tetragonal LiBe7Sn8As16 (I-4, tetragonal) | r2SCANh | formation enthalpy: -0.2 eV/atom
rhombohedral Pt9Ag17In (R3m, rhombohedral), spin-restricted | DFT (r2SCAN) | formation enthalpy: -0.1 eV/atom
monoclinic TlLaP2S6 (P21/c, monoclinic) | HSEsol | formation enthalpy: -1.0 eV/atom
hexagonal PtAg5 (P-62m, hexagonal) | DFT (r2SCAN) | formation enthalpy: 0.0 eV/atom
Hf4TiN4 (I4/m) | DFT (r2SCAN) | formation enthalpy: -1.7 eV/atom
monoclinic CuGaSeS (Cc, monoclinic) | DFT (r2SCAN) | formation enthalpy: -0.6 eV/atom
orthorhombic HfZr4N6 (Cmcm, orthorhombic) | DFT (r2SCAN) | formation enthalpy: -1.8 eV/atom
orthorhombic Cr3C2 (chrome carbide) (Cmcm, orthorhombic) | DFT (PBEsol) | formation enthalpy: -0.2 eV/atom [measured: Cr3C2 (orthorhombic, Pnma): formation enthalpy -0.182 eV/atom (298 K)]